Simulation summary

Task: estimate the r2SCAN+U result for NH4FeBP2O8(OH) (P21/c).
Answer: field gradient Vzz (B) -0.22 ×10²¹ V/m², field gradient's asymmetry (B) 0.52, quadrupole coupling size (B) 0.220 MHz and highest NQR line (B) 0.115 MHz

Task: estimate the r²SCAN result for CrTaSi2 (Pbam, #55).
Answer: electrons per atom (filled shells, Ta 5d) 4.2, band centre from the Fermi level (filled shells, Ta 5d) -3.19 eV, electrons per atom (filled shells, Cr 3d) 5.4, band centre from the Fermi level (filled shells, Cr 3d) -2.38 eV, electrons per atom (filled shells, Si 3p) 2.8 and band centre from the Fermi level (filled shells, Si 3p) -4.45 eV

Q: What does r²SCAN give for CrMoW4 (P4/mmm, #123)?
A: The energy of formation is 0.08 eV/atom.

Q: What does r2SCAN+rVV10 give for C6H4HgN4S2 (C2/c, #15)?
A: The gap slope with pressure is -198 meV/GPa, the calculated gap slope with log volume is 2.94 eV, the calculated least direct gap slope with log volume is 2.88 eV and the hydrostatic bulk modulus is 14.9 GPa.

Q: What does r2SCAN + SOC give for PbCdF6 (R-3)?
A: The valence spin splitting is 0.00 meV, the valence spin splitting coefficient α is 0.00 eV Å, the conduction spin splitting is 0.00 meV and the conduction spin splitting coefficient α is 0.00 eV Å.

Q: What does r2SCAN+U give for PuYCaO6 (P-31c, #163)?
A: The electrons per atom (filled shells, O 2p) is 4.7 and the band centre from the valence band top (filled shells, O 2p) is -1.89 eV.

Task: estimate the r2SCAN+rVV10 result for C2H10Cl2N2 (P21/c, #14).
Answer: field gradient Vzz (C) 3.61 ×10²¹ V/m², field gradient's asymmetry (C) 0.40, field gradient Vzz (N) 2.52 ×10²¹ V/m², field gradient's asymmetry (N) 0.11, quadrupole coupling size (N) 1.25 MHz and highest NQR line (N) 0.969 MHz

Task: estimate the r2SCAN+rVV10 shifted to the HSE06 gap result for AuHgCsS2 (Cmme, #67).
Answer: refractive index at 589 nm (along a) 2.61, refractive index at 589 nm (along b) 2.50 and refractive index at 589 nm (along c) 2.64

Q: What does r2SCAN+U give for USrRbBr6 (P-31c, #163)?
A: The net moment is 0.33 μB/atom.

Task: estimate the r2SCAN+rVV10 result for AuBaS6 (P-1, #2).
Answer: bulk over shear modulus 1.61, longitudinal sound speed 3.38 km/s, transverse sound speed 1.97 km/s, mean sound speed 2.19 km/s, Debye temperature 225 K and minimum lattice thermal conductivity 0.49 W/(m K)

Task: estimate the r²SCAN result for InNi12Zr3 (P4/mmm, #123).
Answer: elastic constant (C11) 268 GPa, elastic constant (C12) 139 GPa, elastic constant (C13) 144 GPa, elastic constant (C33) 263 GPa, elastic constant (C44) 108 GPa and elastic constant (C66) 105 GPa

Task: estimate the r²SCAN result for AlPt4Pd4 (I4/mmm, #139).
Answer: resistivity times mean free path along worst axis 7.39 ×10⁻¹⁶ Ω m²